Compound, Space group, Method, Remark, E_f [eV atom⁻¹], measured
YCuPb, P63mc, PET-OMAD-S (machine-learned potential), -, -0.47, -
Mg2CdS2Se, Cmc21, optB86b-vdW, doubtful: it includes the strain energy of another functional's geometry, -1.21, -
BaSr3Si8, P-3m1, WC, doubtful: it includes the strain energy of another functional's geometry, -0.42, -
nickel monoboride, Pnma, BEEF-vdW, doubtful: it includes the strain energy of another functional's geometry, -0.21, "NiB (orthorhombic, Cmcm): formation enthalpy = -46.4 kJ/mol (298 K)"
AgGaP2Se5S, P1, MACE-MPA-0+D3(BJ) (machine-learned potential), -, -0.26, -
Cu2HfS2Se, C2/m, vdW-DF3-opt2, doubtful: it includes the strain energy of another functional's geometry, -0.89, -
SrCa2N2, P-3m1, LDA, doubtful: it includes the strain energy of another functional's geometry, -0.98, -
LaTaN2O, P21/m, MACE-MPA-0 (machine-learned potential), -, -2.01, -